DFT results

When NaBiTiO4 [Pca21, no. 29] is calculated with HSE06, the calculated direct gap Eg^dir is 3.93 eV. When Mg2Zn3TeS4 [R3m] is calculated with r2SCAN, the formation energy from the elements is -1.11 eV per atom. When Co3PdPt2 [P4/mmm, no. 123] is calculated with r2SCAN, the largest atom-resolved magnetic moment is 2.20 μB, the spontaneous magnetization is 1.07 T, the absolute spin polarisation at the Fermi level is 60 % and the energetic preference for ferromagnetism over the lowest-lying alternative ordering is 36 meV per magnetic atom. We ran RPBE on the (001) Pd3SnGeSb surface [Pnma, no. 62] (slab: large) and found that its ΔE_H (RPBE) is 0.23 eV, its RPBE-calculated adsorption energy E_ads for CO is -0.57 eV and its RPBE adsorption energy difference ΔE_H − ΔE_CO is 0.80 eV. We ran the Bethe-Salpeter equation (on r2SCAN's bands) on ordered In0.5Al0.5Cl2 [P21/c, no. 14] (gap: HSE06) and found that its Eb^BSE (lowest singlet exciton) is 0.978 eV, its splitting between the lowest singlet and the lowest bright exciton is 140 meV, its energy spacing from the lowest singlet exciton (S1) to the first nondark one is 78 meV, its total oscillator strength of the first bright excitonic transition is 4.28 per nm³, its lowest bright exciton oscillator strength for optimally polarised light is 12.9 per nm³ and its exciton singlet–triplet splitting is 1470.9 meV. We ran HSE06 on Ga3AsS3 [Pmn21, no. 31] and found that its calculated direct gap Eg^dir is 2.00 eV and its calculated band gap including spin-orbit coupling is 1.99 eV. We ran HSE06 on Rb2GeBr4 [Pnma, no. 62] and found that its calculated bandgap is 4.15 eV. When TlW2O6 [Cmmm, no. 65] is calculated with r2SCAN, the shear modulus of elasticity is 42 GPa and the tensile modulus is 111 GPa. When chalcopyrite CuGaSe2 is calculated with r2SCAN, the shear modulus of elasticity is 32 GPa and the tensile modulus is 84 GPa. When Zr2W3Re [R-3m, no. 166] is calculated with LDA, the total magnetic moment per atom is 0.00 μB per atom. When the (100) surface of Lu2Zn6Th2O6S7 [Amm2] is calculated with r2SCAN, the surface formation energy is 0.83 J m-2. We ran r2SCAN on Sr2Bi [I-42d, no. 122] and found that its ρ_calc is 4.95 g/cm^3, its energy relative to competing phases is 74 meV atom⁻¹ and its cohesive energy per atom is 2.85 eV per atom. As measured, Sr2Bi (La2Sb type, I4/mmm) has a density of 5.75 g/cm³ (X-ray diffraction).